We ran DFT-HSE06 on SrCaIrPtSn₄ [Amm2] and found that its calculated band gap is 0.00 eV.
When aluminium monosulfide (AlS) [Cmcm] (on the lattice of GaS) is calculated with DSH, the calculated band gap is 2.36 eV.
We ran MN12-SX on 2H-tungsten(IV) telluride [P6₃/mmc] (-1.5% uniaxial strain along [11-20]) and found that its calculated band gap is 1.24 eV. Measurements on WTe2 (1T', 6-layer polytype) find a band gap of 0.06 eV (quantum spin Hall monolayer on bilayer graphene/6H-SiC, scanning tunneling spectroscopy).
We ran HISS on LuYAsSb [R3m] (on the lattice of LaYAsSb) and found that its calculated band gap is 0.00 eV.
When Nd2InNO3 [I4mm] is calculated with DFT-HSE06, the calculated band gap is 2.37 eV.
When YCu₂P₂Te₂O₄ [I4/mmm] is calculated with SG4, the calculated band gap is 0.00 eV.
When Cu₅Al₆ [Immm] (on the lattice of Pt5Al6) is calculated with DFT-HSE06, the calculated band gap is 0.00 eV.
When ZrNb4 [C2/m] is calculated with vdW-DF2, the calculated band gap is 0.00 eV.